Calculated properties

Mo3Ru3P2 (space group Pm) / r2SCAN / density of states within about 0.2 eV of the Fermi level 0.672 states/eV per atom
TiCo2PtSi4 (space group Pm), -2% uniaxial strain along [100] / PBE / density of states within about 0.2 eV of the Fermi level 0.586 states/eV per atom / energy relative to the unstrained cell 1.540 meV/atom / uniaxial stress, positive in tension -1.555 GPa
Cr2FeRuN (space group P4/mmm) / optB88-vdW / density of states within about 0.2 eV of the Fermi level 1.199 states/eV per atom
PdNi2 (space group P-3m1) / LDA / density of states within about 0.2 eV of the Fermi level 1.800 states/eV per atom / mean Fermi velocity 2.427 10⁵ m/s / spin polarisation near the Fermi level -77.68 % / largest spin moment on one atom 0.770 μB
B1 scandium monosulfide, +4.5% biaxial strain in the (111) plane / PBEsol / density of states within about 0.2 eV of the Fermi level 0.505 states/eV per atom / mean Fermi velocity 7.240 10⁵ m/s / energy relative to the unstrained cell 30.44 meV/atom / mean in-plane stress, positive in tension 6.482 GPa
Ti2TaNi2PdGe3 (space group Amm2), +1.5% biaxial strain in the (001) plane, other dimensions held / PBEsol (remark: doubtful: the average over energy may be far from the value at the Fermi level itself, and can even change the other way) / density of states within about 0.2 eV of the Fermi level 0.550 states/eV per atom
AlMoCo6 (space group P-6m2), +1.6% biaxial strain in the (11-20) plane, other dimensions held / PBE / density of states within about 0.2 eV of the Fermi level 1.153 states/eV per atom / spin polarisation near the Fermi level -64.90 % / largest spin moment on one atom 1.079 μB / mean in-plane stress, positive in tension 7.394 GPa
V3Re (space group P4/mmm), on the lattice of Mo3Re / rSCAN / density of states within about 0.2 eV of the Fermi level 1.304 states/eV per atom / mean Fermi velocity 3.294 10⁵ m/s